Within PBEsol, the Mg₂CaSb₂(10-11) surface (P-3m1, trigonal) (thickness t = 7.1 Å) is found to have an EA of 3.82 eV.